DFT results

| formula | symmetry | theory | result |
|---|---|---|---|
| Ni3Pt3Sn2 | #47 | r2SCAN | magnetization M 0.00 μ_B/atom |
| Cu2TeS3 | #9 | r²SCAN shifted to the HSE06 gap | calculated energy difference ΔE (absorption onset minus band gap) 0.37 eV; optical absorption edge at 10 μm⁻¹ (direct transitions only) 2.07 eV; absorption coefficient at 589 nm from direct transitions 12 per μm; theoretical maximum power conversion efficiency of a 0.5 μm thick solar cell from direct absorption 18.9 % |
| Pd12In3Ge | P4/mmm | r2SCAN | L* 85; CIE 1976 a* coordinate 0.00; CIELAB b* 4; chroma (C*ab) 4 |
| La6Pt5 | #12 | r2SCAN | Re(ε) at 633 nm -11; ε″(633 nm) 14 |
| Ba4Ir3O10 | #64 | HSE06 | calculated band gap Eg 0.74 eV |
| Hf3PdZn2 | #99 | r2SCAN | 5d-projected electron count per Hf site in the occupied bands 3.2; occupied Hf 5d band center relative to the Fermi level -1.97 eV; 4d-projected electron count per Pd site in the occupied bands 9.3; occupied Pd 4d band center relative to the Fermi level -3.84 eV; 3d-projected electron count per Zn site in the occupied bands 9.9; occupied Zn 3d band center relative to the Fermi level -7.47 eV |
| Mg2ZrCo | #99 | r2SCAN | Im ε_inter at ħω = 0.5 eV 48; Im ε_inter at ħω = 0.75 eV 43; Im ε_inter at ħω = 1 eV 26; Im ε_inter at ħω = 1.25 eV 24; Im ε_inter at ħω = 1.5 eV 24; Im ε_inter at ħω = 2 eV 20 |
| ScAlSi | #189 | r2SCAN | Re(ε) at 633 nm 4.9; ε″(633 nm) 28 |